Calculations on Y₂MgGeO₆ [R3̄] with r2SCAN shifted to the HSE06 gap yield a lowest photon energy with direct absorption coefficient α_dir ≥ 1 μm⁻¹ of 6.84 eV, a calculated absorption onset relative to the band gap of 0.08 eV, a lowest photon energy with direct absorption coefficient α_dir ≥ 10 μm⁻¹ of 7.24 eV, a direct optical absorption coefficient α at λ = 589 nm of 0.00 per μm and a η_max of an ideal 0.5 μm thick solar cell (direct transitions only) of 0.0 %.
Calculations on AgAu₃S₂ [R3̄m] with r2SCAN+rVV10 shifted to the HSE06 gap yield a calculated absorption onset relative to the band gap of 0.02 eV, a lowest photon energy with direct absorption coefficient α_dir ≥ 10 μm⁻¹ of 2.72 eV, a direct optical absorption coefficient α at λ = 589 nm of 0.00 per μm and a η_max of an ideal 0.5 μm thick solar cell (direct transitions only) of 14.8 %.
With DFT-r2SCAN, we obtain for VMn₃Ni₁₂ [P4/mmm] an average V Bader charge of 1.16 e, an average Mn Bader charge of 0.69 e and an average Ni Bader charge of -0.27 e.
Calculations on alpha-Sm₂S₃ with DFT-HSE06 (remark: 4f levels left out) yield a calculated electronic band gap of 1.5 eV. Measurements on it find a band gap of 1.71 eV (orthorhombic).
With r2SCAN+U, we obtain for YMnPaO₆ [P312] a splitting between the top valence band and the next same-spin band of 0.44 eV.
With r2SCAN+rVV10 shifted to the HSE06 gap, we obtain for In₂Se₅ [Cc] a n (E ∥ b, λ = 589 nm) of 3.22, a refractive index along the a axis at 589 nm of 3.23 and a refractive index at 589 nm normal to the ab plane of 3.35.
With DFT-r2SCAN, we obtain for Sr₂MgAg₃Ge₄ [P4̄m2] a width of the hyperbolic frequency range of 0.00 eV and an interband ε2 averaged over 800–2500 nm of 31.
With DFT-r2SCAN, we obtain for ordered Hf₀.₇₅Zr₀.₂₅Co [R3̄m] a reflectivity at 450 nm of 49 %, a reflectivity at 550 nm of 43 %, a reflectivity at 633 nm of 43 % and a reflectivity at 650 nm of 43 %.